Relaxed structures from a DFT study of Pd on Pt's site at the 1/2⟨110⟩ 60° dislocation in Pt (Fm-3m)

They can include metastable forms and reference structures, such as a clean host or a free molecule. Learned potentials proposed many of the starting structures, and made any amorphous part.

The defect in the dipole's cell (PdPt629), relaxed in PBEsol with the first 417 atoms held:
630
Lattice="42.2779 0 -0.6929 1.1936 27.1104 0.6847 0 0 8.3149" pbc="T T T"
Pt 19.886 1.14 -0.294
Pt 40.86 10.074 -0.264
Pt 42.398 12.442 -0.335
Pt 14.929 1.365 -0.198
Pt 28.166 5.28 -0.194
Pt 23.306 5.441 -0.23
Pt 25.012 7.633 -0.173
Pt 39.349 7.726 -0.17
Pt 36.134 9.88 -0.16
Pt 41.211 3.319 -0.053
Pt 37.839 5.403 -0.083
Pt 29.799 7.508 -0.136
Pt 34.577 7.553 -0.115
Pt 31.403 9.778 -0.118
Pt 26.667 9.852 -0.117
Pt 23.578 12.271 -0.046
Pt 20.491 14.74 0.061
Pt 22.11 16.962 0.119
Pt 6.497 8.136 0.16
Pt 19.104 19.406 0.208
Pt 20.867 21.591 0.25
Pt 3.283 10.302 0.276
Pt 22.611 23.738 0.27
Pt 1.832 7.935 0.397
Pt 19.376 26.111 0.375
Pt 3.902 3.552 0.641
Pt 0.425 5.613 0.55
Pt 2.385 1.282 0.67
Pt 5.384 5.79 0.67
Pt 7.409 1.505 0.841
Pt 22.359 1.022 1.047
Pt 17.409 1.259 1.143
Pt 24.053 3.176 1.091
Pt 12.444 1.446 1.191
Pt 19.124 3.394 1.151
Pt 9.064 3.68 1.159
Pt 30.59 5.237 1.244
Pt 25.738 5.352 1.16
Pt 20.866 5.542 1.173
Pt 15.929 5.752 1.247
Pt 27.405 7.556 1.227
Pt 22.625 7.728 1.214
Pt 41.734 7.829 1.162
Pt 38.498 9.97 1.181
Pt 14.135 3.605 1.255
Pt 35.419 5.313 1.308
Pt 40.266 5.507 1.277
Pt 10.762 5.854 1.346
Pt 32.19 7.507 1.269
Pt 36.963 7.631 1.253
Pt 17.899 7.949 1.26
Pt 13.284 8.148 1.343
Pt 29.034 9.793 1.27
Pt 33.769 9.811 1.255
Pt 24.306 9.941 1.27
Pt 19.616 10.17 1.302
Pt 25.925 12.167 1.324
Pt 42.171 1.156 1.377
Pt 8.763 8.133 1.436
Pt 14.958 10.408 1.369
Pt 21.236 12.392 1.36
Pt 16.558 12.638 1.411
Pt 22.828 14.614 1.423
Pt 2.049 26.11 1.411
Pt 7.009 26.345 1.436
Pt 10.299 10.499 1.458
Pt 11.866 12.784 1.473
Pt 18.149 14.861 1.467
Pt 13.451 15.044 1.499
Pt 8.742 15.061 1.545
Pt 19.773 17.083 1.526
Pt 15.062 17.283 1.539
Pt 10.327 17.362 1.539
Pt 7.154 19.589 1.536
Pt 3.893 21.74 1.505
Pt 8.726 21.892 1.52
Pt 5.439 24.047 1.453
Pt 5.625 10.413 1.583
Pt 7.17 12.741 1.56
Pt 4.032 14.919 1.631
Pt 5.595 17.263 1.58
Pt 21.477 19.298 1.577
Pt 2.381 19.417 1.591
Pt 16.719 19.502 1.596
Pt 11.931 19.631 1.558
Pt 13.566 21.857 1.617
Pt 10.327 24.161 1.561
Pt 4.186 8.041 1.68
Pt 0.937 10.184 1.742
Pt 2.468 12.557 1.679
Pt 18.426 21.693 1.653
Pt 20.14 23.853 1.695
Pt 15.229 24.049 1.711
Pt 21.849 25.993 1.715
Pt 11.971 26.372 1.709
Pt 16.908 26.219 1.792
Pt 2.878 5.714 1.933
Pt 1.406 3.435 2.005
Pt 4.893 1.414 2.082
Pt 6.46 3.672 2.175
Pt 42.398 12.442 2.437
Pt 19.886 1.14 2.478
Pt 9.943 1.492 2.474
Pt 21.594 3.28 2.498
Pt 23.306 5.441 2.541
Pt 40.859 10.074 2.507
Pt 14.929 1.365 2.573
Pt 16.637 3.508 2.587
Pt 28.166 5.28 2.577
Pt 18.411 5.65 2.59
Pt 8.079 5.824 2.644
Pt 29.799 7.508 2.636
Pt 25.012 7.633 2.599
Pt 39.349 7.726 2.602
Pt 20.252 7.835 2.617
Pt 36.134 9.88 2.612
Pt 41.211 3.319 2.719
Pt 11.615 3.668 2.662
Pt 37.839 5.403 2.688
Pt 13.394 5.828 2.683
Pt 34.577 7.553 2.657
Pt 15.576 8.061 2.684
Pt 31.403 9.778 2.654
Pt 26.667 9.852 2.654
Pt 21.955 10.049 2.667
Pt 17.285 10.295 2.717
Pt 23.578 12.271 2.726
Pt 11.017 8.177 2.773
Pt 12.629 10.482 2.798
Pt 18.898 12.518 2.77
Pt 14.214 12.732 2.826
Pt 20.491 14.74 2.833
Pt 2.986 23.939 2.84
Pt 4.534 26.236 2.789
Pt 6.497 8.136 2.932
Pt 7.97 10.47 2.898
Pt 9.519 12.784 2.899
Pt 15.803 14.967 2.87
Pt 11.096 15.078 2.904
Pt 22.11 16.962 2.891
Pt 17.423 17.193 2.923
Pt 7.96 17.331 2.938
Pt 12.695 17.344 2.923
Pt 4.767 19.512 2.939
Pt 9.541 19.634 2.925
Pt 6.312 21.83 2.886
Pt 11.142 21.902 2.95
Pt 7.883 24.131 2.87
Pt 9.486 26.403 2.935
Pt 3.283 10.302 3.048
Pt 4.817 12.664 3.001
Pt 6.387 15.004 2.968
Pt 3.231 17.173 3.01
Pt 19.104 19.406 2.98
Pt 14.325 19.58 2.967
Pt 20.867 21.591 3.021
Pt 15.994 21.783 3.035
Pt 22.611 23.738 3.042
Pt 12.779 24.121 3.044
Pt 1.679 14.814 3.077
Pt 17.681 23.958 3.103
Pt 19.376 26.111 3.147
Pt 1.832 7.935 3.169
Pt 14.443 26.308 3.173
Pt 0.425 5.613 3.322
Pt 2.385 1.282 3.441
Pt 3.902 3.552 3.412
Pt 5.385 5.79 3.442
Pt 7.409 1.505 3.613
Pt 22.359 1.022 3.818
Pt 17.409 1.259 3.915
Pt 24.053 3.176 3.863
Pt 19.124 3.394 3.923
Pt 9.064 3.68 3.931
Pt 25.738 5.352 3.931
Pt 20.866 5.543 3.944
Pt 41.734 7.829 3.933
Pt 12.444 1.446 3.963
Pt 14.135 3.605 4.027
Pt 30.59 5.237 4.016
Pt 40.266 5.507 4.048
Pt 15.929 5.752 4.018
Pt 32.19 7.507 4.04
Pt 27.405 7.556 3.998
Pt 36.963 7.631 4.025
Pt 22.625 7.728 3.986
Pt 17.9 7.949 4.032
Pt 29.034 9.793 4.042
Pt 33.769 9.811 4.026
Pt 24.306 9.941 4.042
Pt 38.498 9.97 3.953
Pt 42.171 1.156 4.149
Pt 35.419 5.313 4.079
Pt 10.763 5.854 4.118
Pt 13.284 8.148 4.114
Pt 19.616 10.17 4.074
Pt 14.958 10.408 4.14
Pt 25.925 12.167 4.095
Pt 21.236 12.392 4.132
Pt 8.763 8.133 4.208
Pt 10.299 10.499 4.23
Pt 16.558 12.638 4.183
Pt 11.866 12.784 4.245
Pt 22.828 14.614 4.195
Pt 18.149 14.861 4.239
Pt 5.439 24.047 4.225
Pt 2.049 26.11 4.182
Pt 7.009 26.345 4.208
Pt 7.17 12.741 4.331
Pt 13.451 15.044 4.271
Pt 8.742 15.061 4.316
Pt 19.773 17.083 4.298
Pt 15.062 17.283 4.311
Pt 10.327 17.362 4.311
Pt 21.477 19.298 4.349
Pt 7.153 19.589 4.308
Pt 11.931 19.631 4.33
Pt 3.893 21.74 4.277
Pt 8.726 21.892 4.292
Pt 10.327 24.161 4.332
Pt 5.625 10.413 4.355
Pt 2.468 12.557 4.45
Pt 4.032 14.919 4.403
Pt 5.595 17.263 4.352
Pt 2.381 19.417 4.362
Pt 16.719 19.502 4.367
Pt 18.426 21.693 4.425
Pt 13.566 21.857 4.389
Pt 4.186 8.041 4.452
Pt 0.937 10.184 4.514
Pt 20.14 23.853 4.467
Pt 15.229 24.049 4.482
Pt 21.849 25.992 4.487
Pt 11.971 26.372 4.48
Pt 16.908 26.219 4.564
Pt 2.878 5.714 4.705
Pt 1.406 3.435 4.777
Pt 4.894 1.414 4.854
Pt 6.46 3.672 4.947
Pt 19.886 1.14 5.25
Pt 9.943 1.492 5.246
Pt 42.398 12.442 5.208
Pt 14.929 1.365 5.345
Pt 21.594 3.28 5.27
Pt 28.166 5.28 5.349
Pt 23.306 5.441 5.313
Pt 40.859 10.074 5.279
Pt 16.638 3.508 5.359
Pt 11.615 3.668 5.433
Pt 18.412 5.65 5.362
Pt 8.079 5.824 5.416
Pt 29.799 7.508 5.408
Pt 25.012 7.633 5.37
Pt 34.577 7.553 5.428
Pt 39.349 7.726 5.373
Pt 20.252 7.835 5.389
Pt 31.403 9.778 5.425
Pt 26.667 9.852 5.426
Pt 36.134 9.88 5.384
Pt 21.955 10.049 5.439
Pt 41.211 3.319 5.491
Pt 37.839 5.403 5.46
Pt 13.394 5.828 5.455
Pt 15.576 8.061 5.456
Pt 11.017 8.177 5.545
Pt 17.285 10.295 5.489
Pt 23.578 12.271 5.498
Pt 18.898 12.518 5.542
Pt 12.629 10.482 5.569
Pt 14.214 12.732 5.597
Pt 20.491 14.74 5.604
Pt 15.803 14.967 5.641
Pt 2.986 23.939 5.612
Pt 7.883 24.131 5.642
Pt 4.534 26.236 5.56
Pt 6.497 8.136 5.703
Pt 7.97 10.47 5.67
Pt 9.519 12.784 5.67
Pt 6.387 15.004 5.739
Pt 11.096 15.078 5.675
Pt 22.11 16.962 5.663
Pt 17.423 17.193 5.695
Pt 7.96 17.331 5.71
Pt 12.695 17.344 5.695
Pt 4.767 19.512 5.711
Pt 9.541 19.634 5.697
Pt 14.325 19.58 5.739
Pt 6.312 21.83 5.658
Pt 11.142 21.902 5.722
Pt 9.486 26.403 5.706
Pt 3.283 10.302 5.819
Pt 4.817 12.664 5.772
Pt 1.679 14.814 5.848
Pt 3.231 17.173 5.782
Pt 19.104 19.406 5.751
Pt 20.867 21.591 5.793
Pt 15.994 21.783 5.807
Pt 22.61 23.738 5.813
Pt 12.779 24.121 5.815
Pt 1.832 7.935 5.94
Pt 17.68 23.958 5.875
Pt 19.376 26.111 5.919
Pt 14.443 26.308 5.944
Pt 0.425 5.613 6.093
Pt 2.385 1.282 6.213
Pt 3.902 3.552 6.184
Pt 5.385 5.79 6.213
Pt 7.409 1.505 6.384
Pt 22.359 1.022 6.59
Pt 24.053 3.176 6.634
Pt 17.409 1.259 6.687
Pt 12.444 1.446 6.735
Pt 19.124 3.394 6.695
Pt 9.064 3.68 6.702
Pt 25.738 5.352 6.703
Pt 20.866 5.543 6.716
Pt 41.734 7.829 6.705
Pt 38.498 9.97 6.725
Pt 14.135 3.605 6.798
Pt 30.59 5.237 6.788
Pt 40.266 5.507 6.82
Pt 15.929 5.752 6.79
Pt 32.19 7.507 6.812
Pt 27.405 7.556 6.77
Pt 36.963 7.631 6.797
Pt 22.625 7.728 6.758
Pt 17.9 7.949 6.803
Pt 29.034 9.793 6.814
Pt 33.769 9.811 6.798
Pt 24.306 9.941 6.814
Pt 19.616 10.17 6.846
Pt 42.171 1.156 6.921
Pt 35.419 5.313 6.851
Pt 10.762 5.854 6.889
Pt 13.284 8.148 6.886
Pt 14.958 10.408 6.912
Pt 25.925 12.167 6.867
Pt 21.236 12.392 6.904
Pt 8.763 8.133 6.98
Pt 10.299 10.499 7.002
Pt 16.558 12.638 6.954
Pt 11.866 12.784 7.017
Pt 22.828 14.614 6.966
Pt 18.149 14.861 7.011
Pt 13.451 15.044 7.042
Pt 3.893 21.74 7.048
Pt 5.439 24.047 6.996
Pt 2.049 26.11 6.954
Pt 7.009 26.345 6.979
Pt 5.625 10.413 7.126
Pt 7.17 12.741 7.103
Pt 8.742 15.061 7.088
Pt 19.773 17.083 7.07
Pt 5.595 17.263 7.123
Pt 15.062 17.283 7.083
Pt 10.327 17.362 7.083
Pt 21.477 19.298 7.12
Pt 2.381 19.417 7.134
Pt 16.719 19.502 7.139
Pt 7.153 19.589 7.08
Pt 11.931 19.631 7.101
Pt 8.726 21.892 7.063
Pt 10.327 24.161 7.104
Pt 4.186 8.041 7.224
Pt 2.468 12.557 7.222
Pt 4.032 14.919 7.174
Pt 18.426 21.693 7.196
Pt 13.566 21.857 7.16
Pt 20.14 23.853 7.239
Pt 0.937 10.184 7.286
Pt 15.229 24.049 7.254
Pt 21.849 25.992 7.259
Pt 16.908 26.219 7.336
Pt 11.971 26.372 7.252
Pt 1.406 3.435 7.549
Pt 2.878 5.714 7.477
Pt 4.893 1.414 7.625
Pt 6.46 3.672 7.718
Pt 9.943 1.492 8.018
Pt 21.594 3.28 8.042
Pt 16.637 3.508 8.131
Pt 18.411 5.65 8.134
Pt 11.615 3.668 8.205
Pt 8.079 5.824 8.187
Pt 13.393 5.828 8.227
Pt 20.252 7.835 8.16
Pt 15.576 8.061 8.227
Pt 21.955 10.049 8.211
Pt 11.017 8.177 8.317
Pt 17.285 10.295 8.261
Pt 12.629 10.482 8.341
Pt 18.898 12.518 8.314
Pt 4.533 26.236 8.332
Pt 7.97 10.47 8.442
Pt 14.214 12.732 8.369
Pt 9.519 12.784 8.442
Pt 15.803 14.967 8.413
Pt 11.096 15.078 8.447
Pt 6.312 21.83 8.429
Pt 2.986 23.939 8.384
Pt 7.883 24.131 8.414
Pt 4.817 12.664 8.544
Pt 6.387 15.004 8.511
Pt 17.423 17.193 8.467
Pt 7.96 17.331 8.482
Pt 12.695 17.344 8.467
Pt 4.767 19.512 8.483
Pt 9.541 19.634 8.468
Pt 14.325 19.58 8.511
Pt 11.142 21.902 8.493
Pt 9.485 26.403 8.478
Pt 1.679 14.814 8.62
Pt 3.231 17.173 8.554
Pt 15.994 21.783 8.578
Pt 17.68 23.958 8.647
Pt 12.779 24.121 8.587
Pt 14.443 26.308 8.716
Pt 24.826 0.915 -0.367
Pt 29.764 0.767 -0.276
Pt 26.505 3.087 -0.284
Pt 39.26 14.588 -0.258
Pt 37.697 12.225 -0.21
Pt 31.407 2.98 -0.135
Pt 33.005 5.25 -0.097
Pt 28.277 12.094 -0.077
Pt 32.986 12.08 -0.123
Pt 29.861 14.354 -0.051
Pt 34.557 14.401 -0.138
Pt 34.724 0.799 -0.012
Pt 39.684 1.032 0.011
Pt 36.294 3.097 -0.031
Pt 25.169 14.496 0.011
Pt 31.427 16.639 -0.035
Pt 32.96 19.003 -0.009
Pt 26.768 16.727 0.055
Pt 28.441 18.99 0.084
Pt 30.99 21.286 0.093
Pt 23.828 19.184 0.163
Pt 25.81 21.384 0.176
Pt 27.606 23.531 0.172
Pt 29.294 25.691 0.243
Pt 32.679 23.463 0.285
Pt 24.326 25.875 0.28
Pt 34.325 25.638 0.59
Pt 36.322 21.355 0.742
Pt 37.823 23.589 0.78
Pt 42.798 23.824 0.78
Pt 39.346 25.86 0.752
Pt 41.303 21.531 0.869
Pt 27.291 0.827 1.03
Pt 39.895 19.21 1.021
Pt 40.049 12.33 1.115
Pt 41.608 14.702 1.062
Pt 38.444 16.845 1.144
Pt 28.955 3.016 1.156
Pt 35.341 12.139 1.226
Pt 36.91 14.48 1.192
Pt 32.248 0.74 1.267
Pt 33.849 3.012 1.325
Pt 30.631 12.061 1.29
Pt 32.208 14.355 1.296
Pt 33.758 16.668 1.296
Pt 35.225 19.008 1.258
Pt 37.198 0.906 1.404
Pt 38.746 3.203 1.353
Pt 27.513 14.404 1.368
Pt 29.097 16.655 1.399
Pt 30.706 18.963 1.426
Pt 24.441 16.838 1.477
Pt 26.15 19.073 1.512
Pt 28.337 21.308 1.517
Pt 30.122 23.47 1.546
Pt 33.634 21.312 1.572
Pt 23.322 21.483 1.603
Pt 25.098 23.625 1.607
Pt 26.806 25.769 1.625
Pt 0.869 17.07 1.684
Pt 31.789 25.652 1.741
Pt 35.261 23.468 2.024
Pt 36.834 25.727 2.112
Pt 41.837 25.986 2.122
Pt 40.321 23.706 2.186
Pt 42.273 19.315 2.336
Pt 38.844 21.429 2.255
Pt 24.826 0.915 2.405
Pt 40.791 16.96 2.448
Pt 29.761 0.767 2.497
Pt 26.504 3.086 2.487
Pt 39.26 14.588 2.513
Pt 37.537 19.104 2.51
Pt 31.406 2.98 2.637
Pt 32.986 12.08 2.649
Pt 37.697 12.226 2.561
Pt 34.558 14.4 2.634
Pt 36.102 16.734 2.61
Pt 36.293 3.095 2.741
Pt 33.005 5.25 2.674
Pt 28.277 12.093 2.695
Pt 29.861 14.354 2.721
Pt 31.428 16.64 2.738
Pt 34.723 0.797 2.759
Pt 39.683 1.032 2.782
Pt 25.168 14.496 2.783
Pt 26.768 16.727 2.827
Pt 32.961 19.001 2.762
Pt 28.441 18.988 2.856
Pt 23.827 19.183 2.935
Pt 30.971 21.284 2.862
Pt 25.801 21.382 2.949
Pt 1.463 21.637 2.915
Pt 27.599 23.529 2.945
Pt 29.288 25.689 3.015
Pt 32.667 23.459 3.059
Pt 24.325 25.874 3.051
Pt 34.321 25.636 3.363
Pt 36.335 21.353 3.52
Pt 39.343 25.86 3.522
Pt 41.305 21.531 3.64
Pt 37.823 23.589 3.551
Pt 42.799 23.824 3.551
Pt 27.291 0.827 3.802
Pt 41.607 14.703 3.833
Pt 39.896 19.209 3.791
Pt 28.954 3.017 3.927
Pt 40.049 12.33 3.887
Pt 38.445 16.843 3.915
Pt 32.249 0.739 4.039
Pt 35.341 12.139 3.997
Pt 36.911 14.48 3.963
Pt 35.227 19.007 4.037
Pt 33.849 3.012 4.096
Pt 38.747 3.204 4.125
Pt 30.631 12.061 4.062
Pt 27.513 14.404 4.14
Pt 32.208 14.355 4.067
Pt 33.758 16.668 4.068
Pt 37.199 0.907 4.176
Pt 29.097 16.655 4.17
Pt 24.441 16.838 4.249
Pt 30.706 18.963 4.201
Pt 26.15 19.073 4.284
Pt 28.344 21.309 4.287
Pt 33.653 21.313 4.347
Pt 30.122 23.469 4.321
Pt 23.323 21.484 4.376
Pt 25.098 23.626 4.38
Pt 26.806 25.769 4.398
Pt 0.869 17.07 4.455
Pt 31.789 25.653 4.508
Pt 35.267 23.463 4.804
Pt 36.837 25.728 4.883
Pt 41.839 25.987 4.894
Pt 38.857 21.429 5.024
Pt 40.325 23.709 4.957
Pt 42.273 19.315 5.107
Pt 24.826 0.915 5.177
Pt 40.791 16.961 5.221
Pt 29.763 0.767 5.269
Pt 26.504 3.087 5.259
Pt 37.697 12.225 5.333
Pt 39.26 14.588 5.285
Pt 37.542 19.101 5.281
Pt 31.406 2.98 5.409
Pt 33.005 5.25 5.446
Pt 32.986 12.08 5.421
Pt 34.557 14.4 5.406
Pt 36.103 16.727 5.38
Pt 34.725 0.799 5.53
Pt 36.294 3.097 5.512
Pt 28.277 12.093 5.466
Pt 29.861 14.354 5.493
Pt 31.427 16.64 5.51
Pt 32.961 19.002 5.534
Pt 39.686 1.033 5.554
Pt 25.169 14.496 5.554
Pt 26.768 16.728 5.598
Pt 28.441 18.99 5.629
Pt 31.007 21.288 5.633
Pt 23.828 19.184 5.707
Pt 25.814 21.384 5.722
Pt 1.465 21.637 5.687
Pt 27.606 23.531 5.718
Pt 32.677 23.467 5.833
Pt 29.294 25.691 5.788
Pt 24.326 25.875 5.823
Pt 34.329 25.637 6.134
Pt 36.36 21.346 6.294
Pt 37.829 23.591 6.322
Pt 42.8 23.824 6.323
Pt 39.349 25.862 6.293
Pt 41.307 21.531 6.412
Pt 27.291 0.828 6.573
Pt 41.607 14.702 6.605
Pt 39.896 19.21 6.565
Pt 28.954 3.017 6.699
Pt 40.049 12.33 6.658
Pt 36.911 14.479 6.735
Pt 38.444 16.843 6.688
Pt 32.251 0.74 6.81
Pt 30.631 12.06 6.833
Pt 35.341 12.138 6.769
Pt 32.208 14.356 6.839
Pt 33.757 16.673 6.84
Pt 35.232 19.003 6.802
Pt 37.202 0.909 6.947
Pt 33.85 3.012 6.868
Pt 38.746 3.203 6.897
Pt 27.513 14.404 6.912
Pt 29.097 16.658 6.942
Pt 24.441 16.838 7.02
Pt 30.709 18.968 6.971
Pt 26.15 19.073 7.056
Pt 28.364 21.312 7.059
Pd 33.67 21.312 7.114
Pt 23.326 21.484 7.147
Pt 30.134 23.47 7.091
Pt 0.869 17.07 7.227
Pt 25.101 23.627 7.151
Pt 26.808 25.77 7.169
Pt 31.798 25.648 7.282
Pt 35.28 23.475 7.567
Pt 40.324 23.708 7.729
Pt 36.847 25.736 7.655
Pt 41.84 25.987 7.666
Pt 38.849 21.431 7.801
Pt 42.273 19.315 7.879
Pt 40.791 16.961 7.992
Pt 37.538 19.106 8.055
Pt 36.103 16.729 8.154
Pt 1.465 21.637 8.459
